Computed values

ωB97X-D3(BJ) run on gaseous Pd(acac), name: (acetylacetonato)palladium finished: Pd(center)–O(ligand) distance = 2.066 Å, θ(O–Pd–O) = 97 deg
ωB97X-D3(BJ) run on gaseous Pd(OH)2, name: dihydroxopalladium finished: Pd(center)–O(ligand) distance = 1.889 Å, θ(O–Pd–O) = 180 deg
ωB97X-D3(BJ) run on gaseous Pd(O2CH), name: (formato)palladium finished: Pd(center)–O(ligand) distance = 2.181 Å, θ(O–Pd–O) = 61 deg